Simulation summary

* perovskite CdVO3 (space group Pnma): r²SCAN+U electron effective mass mn* (density of states) 1.6 m0, Nc at 300 K 5.1e+19 cm^-3, energy distance to the next-lowest conduction band with the same spin orientation 0.70 eV, hole effective mass 3.5 m0, valence-band density-of-states effective mass 5.1 m0, hole effective density of states (Nv) at 300 K 2.9e+20 cm^-3
* CrCoAs (space group Pnma): DFT-r2SCAN intraband plasma frequency 1.81 eV, √⟨v_F²⟩ 2.23 ×10⁵ m/s, ρλ 35.5 ×10⁻¹⁶ Ω m², lowest plasma frequency ωp 1.64 eV, maximum plasma frequency 2.07 eV, resistivity scaling figure of merit ρλ for the best axis 26.2 ×10⁻¹⁶ Ω m²
* rhombohedral Pt3ZnB (space group R-3m): DFT-r2SCAN intraband plasma frequency 3.59 eV, √⟨v_F²⟩ 6.35 ×10⁵ m/s, ρλ 25.9 ×10⁻¹⁶ Ω m², lowest plasma frequency ωp 2.90 eV, maximum plasma frequency 4.67 eV, resistivity scaling figure of merit ρλ for the best axis 16.5 ×10⁻¹⁶ Ω m²
* orthorhombic GdNi5Si3 (space group Pnma): DFT-r2SCAN Si 3p orbital occupancy per atom 3.1, silicon 3p band centre (filled states only, Fermi level at zero) -4.11 eV
* RaBe2Si2O7 (space group Pmn21): DFT-HSE06 calculated VBM–CBM gap 7.30 eV
* cubic La6Mg23Te (space group Fm-3m): DFT-r2SCAN Te 5p orbital occupancy per atom 4.3, tellurium 5p band centre (filled states only, Fermi level at zero) -3.64 eV
* Mg4NiBi (space group Immm): DFT-r2SCAN lightness (L*) 83, CIE a* 0.00, b* 0.00, chroma (C*ab) 1
* monoclinic Na2BaCeBr8 (space group P2/m): r²SCAN+rVV10 shifted to the HSE06 gap refractive index for 589 nm light polarised at an angle of 18° to the a-axis 1.86, index of refraction along b at a wavelength of 589 nm 1.97, RI at 589 nm (18° from the c axis) 2.02